DFT results

As_Si–O_i in 4H-carborundum (space group P63mc) (4H polytype, charge 0, spin 1/2, on the quasi-cubic site of Si, about C1 symmetry, nucleus: C with 4 Si at 1.88 to 1.90 Å, 3.52 Å from the atom with the most spin) was studied in PBEsol on HSE06 geometries (remark: this charge is never the stable one; probably depends on the cell's size), where its carbon-13 contact hyperfine coupling equals 35.8 MHz, its ¹³C anisotropic hyperfine parameter b (A∥ = a + 2b) equals 0.21 MHz and its Voronoi spin population of the atom equals 0.008 electrons.